| Formula | Space group | Case | Theory | Remark | Result |
|---|---|---|---|---|---|
| Si2Te3 | - | free-standing 2D crystal | r²SCAN+SOC | - | mean density of states in a window of roughly ±0.4 eV centred on E_F 0.338 states/eV per atom |
| PtCoSe4 | C2/m | free-standing 2D crystal, 2 layers | r²SCAN+rVV10 | - | average distance from each atom to its closest neighbor 2.391 Å; height difference Δz between the highest and lowest atoms 7.732 Å; avg. interlayer spacing 5.084 Å |
| CoFe3Ta2 | - | slab cut parallel to the (10-10) plane, about 12 Å thick (on the ordered crystal's own axes), with Mo for the outermost Fe | HSE06 | doubtful | electron work function 4.23 eV |
| α-cristobalite GeO2 | P41212 | neutral H interstitial, 24-atom cell, O-rich | PBEsol | - | defect formation energy 1.07 eV |
| KNOF2 | Pnma | (100)-oriented surface, 3.4 Å film | PBEsol | - | CBM depth below vacuum 2.67 eV |
| TiSi3O8 | P3m1 | - | HSE06 | - | hole effective mass (harmonic mean over directions) 1.422 m_0 |
| NiCoTa | I4mm | (100)-oriented surface, 4.7 Å film | PBEsol | - | average distance from each atom to its closest neighbor 2.460 Å; film thickness (nucleus to nucleus) 2.935 Å; minimum interatomic distance 2.433 Å |
| TaWCo4 | P-3m1 | (10-10) surface, 4.0 Å film | PBEsol | - | magnetic moment 0.36 Bohr magnetons per atom |